DFT results

compound; space group; theory; mean atomic volume [Å³/atom]
InGa4Sb5; No. 82; MACE-MPA-0 (machine-learned potential); 31
In5AlAs3Sb3; No. 38; GGA-PBEsol; 24
L21 UNi2In; -; LDA; 16
Mg2Au9; No. 12; EAM (force field); 17
HfZr4In; P2/m; GGA-PBEsol; 22
ScPdCu3Ni; R3m; PET-OMat-S (machine-learned potential); 14
Fe3B2; No. 71; GGA-PBEsol; 9
InSbSSe2; No. 156; PET-OMat-S+D3(BJ) (machine-learned potential); 25
AgSn4; No. 68; GGA-PBEsol; 25
Ba6Al3InO12; No. 38; GGA-PBEsol; 15
Mg5Se2S2Te; No. 8; HSE; 20
ScSbSe3; No. 160; LDA; 24